DFT results

r²SCAN run on Zn2Pd3Zr (space group P-3m1, trigonal) finished: width of the photon-energy range with hyperbolic dispersion = 0.00 eV, interband ε2 averaged over 800–2500 nm = 37
r²SCAN run on Zn4Ag3 (space group Immm, orthorhombic) finished: width of the photon-energy range with hyperbolic dispersion = 0.00 eV, interband ε2 averaged over 800–2500 nm = 14
r²SCAN run on Sr2Pd3CuZn4 (space group P-4m2) finished: width of the photon-energy range with hyperbolic dispersion = 0.00 eV, interband ε2 averaged over 800–2500 nm = 41
r²SCAN run on InRhCa (space group Pnma, orthorhombic) finished: width of the photon-energy range with hyperbolic dispersion = 0.00 eV, interband ε2 averaged over 800–2500 nm = 34
r²SCAN run on Au2CoLa5 (space group Pbam, orthorhombic) finished: width of the photon-energy range with hyperbolic dispersion = 0.00 eV, interband ε2 averaged over 800–2500 nm = 42
r²SCAN run on YScCu (space group Pnma) finished: width of the photon-energy range with hyperbolic dispersion = 0.00 eV, interband ε2 averaged over 800–2500 nm = 32
r²SCAN run on AgPt6KB2 (space group P6/mmm, hexagonal) finished: width of the photon-energy range with hyperbolic dispersion = 0.00 eV, interband ε2 averaged over 800–2500 nm = 29
r²SCAN run on Pt5In (space group C2/m) finished: width of the photon-energy range with hyperbolic dispersion = 0.00 eV, interband ε2 averaged over 800–2500 nm = 55
r²SCAN run on GaNi6Ti (space group P4/mmm, tetragonal) finished: width of the photon-energy range with hyperbolic dispersion = 0.00 eV, interband ε2 averaged over 800–2500 nm = 47
r²SCAN run on MgZrIn6 (space group P4/mmm) finished: width of the photon-energy range with hyperbolic dispersion = 0.00 eV, interband ε2 averaged over 800–2500 nm = 76
r²SCAN run on ScAuIn2 (space group I4/mmm) finished: width of the photon-energy range with hyperbolic dispersion = 0.00 eV, interband ε2 averaged over 800–2500 nm = 54
r²SCAN run on Al4CuRh3La2 (space group P-4m2, tetragonal) finished: width of the photon-energy range with hyperbolic dispersion = 0.00 eV, interband ε2 averaged over 800–2500 nm = 39
r2SCAN+rVV10 run on GaCoSr (space group P4/nmm, tetragonal) finished: width of the photon-energy range with hyperbolic dispersion = 0.00 eV, interband ε2 averaged over 800–2500 nm = 29
r²SCAN run on Sr2Mg3Pd4 (space group Cmce) finished: width of the photon-energy range with hyperbolic dispersion = 0.00 eV, interband ε2 averaged over 800–2500 nm = 44
r²SCAN run on Ag3GaAl2 (space group Pmmn) finished: width of the photon-energy range with hyperbolic dispersion = 0.00 eV, interband ε2 averaged over 800–2500 nm = 55
r²SCAN run on Ga3CuPd4Ba2 (space group P-4m2, tetragonal) finished: width of the photon-energy range with hyperbolic dispersion = 0.00 eV, interband ε2 averaged over 800–2500 nm = 34